Calculated properties

Q: What does PBE0-D3(BJ)/SMD//B3LYP-D4 with no outer waters give for the aqueous conversion of [YBr(H2O)7]²⁺ (square antiprismatic, singlet) to [YBr(H2O)6]²⁺ (capped octahedral, singlet) (water gained or lost referenced to the liquid) (remark: not checked against measurements)?
A: The standard Gibbs free energy change at 25 °C is 7.3 kJ mol⁻¹.

Q: What does ωB97M-V/SMD//B3LYP-D4 with no outer waters give for the aqueous conversion of [TiF(OH)3(H2O)2]⁻ (distorted octahedral, doublet) to [TiF(OH)3(H2O)]⁻ (trigonal bipyramidal, doublet) (water gained or lost referenced to the liquid) (remark: not checked against measurements)?
A: The standard Gibbs free energy change at 25 °C is 0.7 kJ mol⁻¹.

Task: estimate the ωB97M-V/SMD//B3LYP-D4 with no outer waters result for the aqueous conversion of [TiCl5(H2O)]²⁻ (octahedral, doublet) to [TiCl5]²⁻ (trigonal bipyramidal, doublet) (water gained or lost referenced to the liquid) (remark: not checked against measurements).
Answer: standard Gibbs free energy change at 25 °C 15.1 kJ mol⁻¹

Q: What does r2SCAN-D4/SMD//B3LYP-D4 with no outer waters give for the aqueous conversion of [WOCl2(OH)2(H2O)]⁻ (distorted octahedral, doublet) to [WOCl2(OH)2]⁻ (trigonal bipyramidal, doublet) (water gained or lost referenced to the liquid) (remark: not checked against measurements)?
A: The standard Gibbs free energy change at 25 °C is 3.1 kJ mol⁻¹.

Task: estimate the r2SCAN-D4/SMD//B3LYP-D4 with no outer waters result for the aqueous conversion of [Ta(C2H4O2)(OH)4]⁻ (distorted octahedral, singlet, ligand bound by 2 alcohol O) to [TaO(C2H5O2)(OH)3(H2O)]⁻ (octahedral, singlet, ligand bound by 1 alcohol O, protonated at alcohol O) (balanced by liquid water; ligand, in any protonation state: ethylene glycol) (remark: not checked against measurements).
Answer: standard Gibbs free energy change at 25 °C 22.0 kJ mol⁻¹

Task: estimate the ωB97M-V/SMD//B3LYP-D4 with 12 explicit outer waters and a learned potential's vibrations result for the aqueous conversion of [Sc(C2H4NO2)(OH)(H2O)4]⁺ (pentagonal bipyramidal, singlet, ligand bound by 1 amine N and 1 carboxyl O) to [Sc(C2H4NO2)(OH)(H2O)5]⁺ (dodecahedral, singlet, ligand bound by 1 amine N and 1 carboxyl O) (balanced by liquid water; ligand, in any protonation state: glycinate) (remark: not checked against measurements; unsure by about 10 kJ/mol).
Answer: standard Gibbs free energy change at 25 °C 19.0 kJ mol⁻¹

Q: What does r2SCAN-D4/SMD//B3LYP-D4 with no outer waters give for the aqueous conversion of [La(C2H3O2)2(H2O)5]⁺ (distorted capped square antiprismatic, singlet, ligand bound by 4 carboxyl O) to [La(C2H3O2)2(H2O)7]⁺ (capped square antiprismatic, singlet, ligand bound by 2 carboxyl O) (balanced by liquid water; ligand, in any protonation state: acetate) (remark: not checked against measurements)?
A: The standard Gibbs free energy change at 25 °C is 8.4 kJ mol⁻¹.

Q: What does r2SCAN-D4/SMD//B3LYP-D4 with no outer waters give for the aqueous conversion of [Ru(C2H6O7P2)(H2O)4] (octahedral, singlet, ligand bound by 2 phosphoryl O, protonated at alcohol O and phosphoryl O ×2) to [Ru(C2H6O7P2)(H2O)5] (octahedral, singlet, ligand bound by 1 phosphoryl O, protonated at alcohol O and phosphoryl O ×2) (balanced by liquid water; ligand, in any protonation state: 1-hydroxyethane-1,1-diphosphonate) (remark: not checked against measurements)?
A: The standard Gibbs free energy change at 25 °C is 6.8 kJ mol⁻¹.

Task: estimate the ωB97M-V/SMD//B3LYP-D4 with no outer waters result for the aqueous conversion of [Fe(C4H5NO4)(H2O)3]⁺ (distorted octahedral, sextet, ligand bound by 1 amine N and 2 carboxyl O) to [Fe(C4H6NO4)(OH)(H2O)2]⁺ (octahedral, sextet, ligand bound by 1 amine N and 2 carboxyl O, protonated at carboxyl O) (balanced by liquid water; ligand, in any protonation state: iminodiacetate) (remark: not checked against measurements).
Answer: standard Gibbs free energy change at 25 °C 18.2 kJ mol⁻¹

Q: What does ωB97M-V/SMD//B3LYP-D4 with no outer waters give for the aqueous conversion of [Co(C2HO4)(H2O)5]²⁺ (octahedral, singlet, ligand bound by 1 carboxyl O, protonated at carboxyl O) to [Co(C2H2O4)(OH)(H2O)3]²⁺ (octahedral, quintet, ligand bound by 2 carboxyl O, protonated at carboxyl O ×2) (balanced by liquid water; ligand, in any protonation state: oxalate) (remark: not checked against measurements)?
A: The standard Gibbs free energy change at 25 °C is 50.2 kJ mol⁻¹.

Task: estimate the LC-ωPBE-D3(BJ)/SMD//B3LYP-D4 with no outer waters result for the aqueous conversion of [Hf(C4H2O4)(OH)2(H2O)5] (dodecahedral, singlet, ligand bound by 1 carboxyl O) to [Hf(C4H2O4)(OH)2(H2O)2] (octahedral, singlet, ligand bound by 2 carboxyl O) (balanced by liquid water; ligand, in any protonation state: maleate) (remark: not checked against measurements).
Answer: standard Gibbs free energy change at 25 °C -51.5 kJ mol⁻¹

Q: What does r2SCAN-D4/SMD//B3LYP-D4 with no outer waters give for the aqueous conversion of [La(C2HO4)(H2O)7]²⁺ (capped square antiprismatic, singlet, ligand bound by 2 carboxyl O, protonated at carboxyl O) to [La(C2HO4)(H2O)8]²⁺ (capped square antiprismatic, singlet, ligand bound by 1 carboxyl O, protonated at carboxyl O) (balanced by liquid water; ligand, in any protonation state: oxalate) (remark: not checked against measurements)?
A: The standard Gibbs free energy change at 25 °C is 6.4 kJ mol⁻¹.

Q: What does ωB97M-V/SMD//B3LYP-D4 with 12 explicit outer waters and a learned potential's vibrations give for the aqueous conversion of [Hg(SO4)(OH)(H2O)2]⁻ (seesaw, singlet, ligand bound by 1 sulfuryl O) to [Hg(SO4)(OH)(H2O)]⁻ (T-shaped, singlet, ligand bound by 1 sulfuryl O) (balanced by liquid water; ligand, in any protonation state: sulfate) (remark: not checked against measurements; unsure by about 10 kJ/mol)?
A: The standard Gibbs free energy change at 25 °C is 16.0 kJ mol⁻¹.

Task: estimate the ωB97M-V/SMD//B3LYP-D4 with no outer waters result for the aqueous conversion of [TeOF(OH)2]⁻ (seesaw, singlet) to [TeO2F]⁻ (trigonal pyramidal, singlet) (balanced by liquid water) (remark: not checked against measurements).
Answer: standard Gibbs free energy change at 25 °C 11.9 kJ mol⁻¹

Task: estimate the r2SCAN-D4/SMD//B3LYP-D4 with no outer waters result for the aqueous conversion of [Ce(NO2)(H2O)7]²⁺ (distorted capped square antiprismatic, doublet, ligand bound by 2 O) to [Ce(NO2)(H2O)8]²⁺ (capped square antiprismatic, doublet, ligand bound by 1 O) (balanced by liquid water; ligand, in any protonation state: nitrite) (remark: not checked against measurements; Ce's f orbital was held fixed, which can move it by several kJ/mol).
Answer: standard Gibbs free energy change at 25 °C 10.0 kJ mol⁻¹

Task: estimate the LC-ωPBE-D3(BJ)/SMD//B3LYP-D4 with no outer waters result for the aqueous conversion of [Fe(C2H8N2)(OH)(H2O)3]⁺ (distorted octahedral, quintet, ligand bound by 2 amine N) to [Fe(C2H8N2)(OH)(H2O)]⁺ (tetrahedral, quintet, ligand bound by 2 amine N) (balanced by liquid water; ligand, in any protonation state: ethylenediamine) (remark: not checked against measurements).
Answer: standard Gibbs free energy change at 25 °C -6.2 kJ mol⁻¹